First-principles data

Within DFT (PBEsol), dolomite-type MgB₂SnO₆ is found to have a formation energy of -2.40 eV per atom.